Calculated properties

[optB88-vdW] tetragonal Ta₃Si (I4̄, #82): theoretical band gap = 0.0 eV; vs measured: Ta3Si (A15, Pm-3n): band gap = 0 eV (a metal, no gap)
[HISS] tetragonal DyMoO₄ (I4₁/amd, #141): largest spin moment on one atom = 4.936 μB
[MACE-MPA-0 (machine-learned potential)] tetragonal Pt₇Co (I4/mmm, #139) (remark: not the ground state): shear modulus (Hill average) = 73.39 GPa, Young's modulus (Hill average) = 200.7 GPa, Poisson's ratio (Hill average) = 0.367, longitudinal speed of sound in a polycrystal = 4.243 km/s, transverse speed of sound in a polycrystal = 1.945 km/s, elastic Debye temperature = 263.2 K
[PET-OMat-S (machine-learned potential)] monoclinic Ta₅V₃N₆ (C2/m, #12) (remark: without LO-TO splitting): highest zone-center phonon frequency = 653 cm-1